(0001)-oriented wurtzite-phase ZnO, surface-hydroxylated to 5.6 bridging OH groups/nm², C atom (in C4H9O; bonded to O and 3 C) of the adsorbed product of the step OH* + tBuOH → OtBu* + H2O, coverage = 0.92/nm2 by r2SCAN+rVV10 (remark: the slab has an unscreened polarization field; the product may have lower forms) -> C–O bond length 1.42 Å, bond distance R(C–C) 1.53 Å, z coordinate relative to the highest non-hydrogen atom of the slab without adsorbate 1.5 Å
NaCl-type AlN with 4.17% B and 4.17% Lu substitution on the cation sublattice, stress-free, Al44B2Lu2N48 SQS supercell, one configuration by DFT (PBEsol) (remark: the same calculation in r2SCAN+rVV10 missed its lab check) -> total energy difference with respect to the wurtzite phase 253.6 meV per formula unit
cubic diamond (C), H_i–B_C, spin magnetic moments of 0 and 1 μB in charge states 0 and -1, respectively by HISS (remark: the pair isn't bound at some charges; such values missed their lab check) -> Franck–Condon relaxation energy in charge state 0 after a vertical transition from charge state -1 1.70 eV
amorphous In-Ga-Zn oxide (In:Ga:Zn = 1:3:6), O atom (bonded to 1 Ga and 2 Zn; 3.55 Å from the defect) at an O vacancy (charge +2; the missing O was bonded to 1 Ga and 3 Zn; nearest metals Ga at 2.0 Å, Zn at 2.1 Å, Zn at 2.7 Å, Zn at 2.8 Å and Ga at 3.4 Å) by HSE06 on r2SCAN geometries (remark: such values missed their lab check; a learned potential made the glass) -> ¹⁷O quadrupolar coupling constant C_Q 4.69 MHz
rocksalt MgO/ZnO (110) superlattice, 3 and 1 cation planes in turn, stress-free, space group Pmmm, pseudocubic axes a ≤ b, single domain at 0 K and fixed strain by r2SCAN+rVV10 with PBEsol's Born charges and ε∞ (remark: not checked against measurements; r2SCAN+rVV10 misses the rise in permittivity seen in real (Be,Mg)O films) -> static relative permittivity εr (lowest principal value) 11.3, median eigenvalue of the static permittivity tensor εs 11.7, maximum principal static relative permittivity 12.4
second transition state in the aqueous cleavage of the Sn-O bond of Sn(OH)3-OSn(OH)2CH3 (a cluster model of a tin-oxo resist) by HF with H3O⁺, 3 further explicit waters, etchant at 1 mol/L, its parts already together, a path on which the metal first binds the new group; at this point: Sn-O breaks by B3LYP-D4/C-PCM -> Sn–O distance to the leaving group 3.167 Å, absolute value of the imaginary frequency 101 cm⁻¹
Cu [Fm-3m, no. 225], periodically ordered alloy containing 1 S_Cu per 16 Cu lattice sites, neutral Cu15S cell of space group Im-3m, uniaxial tension along [110], other stress components relaxed by r2SCAN meta-GGA -> [001] lateral strain at a longitudinal tensile strain of 10% -10.0 %
the reaction Ir(CH2CHCH2)3* → Ir(CH2CHCH2)2(CH2CHCH)* + H* on Ir(211) precovered with 7.7 CO per nm², 1.82 nm² cell by optB88-vdW//rev-vdW-DF2 (remark: the same calculation in rev-vdW-DF2 missed its lab check on clean surfaces' barriers) -> activation energy from the adsorbed reactant 0.86 eV, change in apparent activation energy relative to the clean surface, both measured from the gas phase 3.41 eV
C interstitial near the amorphous Al2O3/amorphous InGaZn4O7 interface, 2.0 Å into the amorphous Al2O3 from interface 2, bonded to 1 Al + 2 O at charge +2, bonded to 2 Al + 1 O at charge 0, Fermi level at the VBM of amorphous InGaZn4O7, against graphite by r2SCAN meta-GGA (remark: one site in one model; not checked against measurements) -> defect formation energy in charge state 0 5.49 eV
CN on η2-CuAl(001), Al/Cu termination, axes chosen so that b < c < a by r2SCAN+rVV10//rev-vdW-DF2 (remark: the same calculation in rev-vdW-DF2 missed its lab check) -> formation energy referenced to gas-phase CH4, NH3 and H2 2.21 eV
NbN [P-6m2], Sc migration by the vacancy mechanism, on Nb's site, paired with a vacancy of Nb, rich limits set by the pure elements or spontaneous vacancies, ignoring other compounds by r2SCAN meta-GGA (remark: this method missed its lab check; diffusion in real samples may be far faster) -> activation energy for diffusion including vacancy formation in the niobium-rich limit 6.20 eV, activation energy for diffusion including vacancy formation in the nitrogen-rich limit 3.54 eV
a Si dangling bond (backed by two Si and one O) near the interface of HfO2 on Si(001), 0.6 Å into the Si from interface 2, the lower (001) face of Si against HfO2, total charge 0, reaction: Si• + H2O → Si-OH + H by r2SCAN + harmonic transition-state theory (remark: one path at one site in one model; the released atom ends up bonded, not free; more than one step, with one saddle converged; only H's modes are counted; no tunnelling; not checked against measurements) -> KIE (kH/kD) of the reverse reaction at 125 °C 2.1, KIE (kH/kD) of the reverse reaction at 400 °C 1.7